Simulation summary

crystal  system  theory  remark  result
substitutional F at the O site in low-density amorphous InGaZnO4 (ρ = 4.75 g/cm³)  E_F at the conduction band edge, referenced to half the total energies of F2 and O2  HSE06 (relaxed in HSE06)  a learned potential made the glass; not checked against measurements; some of its traps are shallow in r2SCAN, and may ionise in a larger cell  site-to-site variation (standard deviation) of ΔH_f for the defect with charge -1 0.53 eV
4H-SiC  interstitial Pt atom (Pt_{i}), N↑ − N↓ equivalent to 1 μB at q = +1 and 0 μB at q = 0  DD-r²SCAN  such barriers missed their lab check, and real ones can be far lower  classical e⁻ capture barrier (CCD curve crossing, q_initial = +1) 1.16 eV; non-radiative electron-capture barrier by Marcus theory, starting from charge state +1 1.21 eV; E_b (Marcus), hole capture, q = 0 0.17 eV
gas-phase dissociative ionization e⁻ + InMe2(SiCl3) → InMe(SiCl3)⁺ + CH3 + 2 e⁻  -  B2GP-PLYP-D3(BJ)//ωB97X-D3(BJ)  not checked against measurements  thermodynamic threshold (T = 0 K) 8.86 eV
isolated neutral Cr–Nb atom pair  lowest potential curve found, separated-atom asymptote set to zero  scalar-relativistic CCSD(T)  not checked against measurements  V(r = 0.8 Å) 293.1 eV; V(r = 0.9 Å) 166.0 eV; V(r = 1 Å) 95.39 eV; V(r = 1.1 Å) 54.54 eV; V(r = 1.2 Å) 30.04 eV; V(r = 1.3 Å) 15.23 eV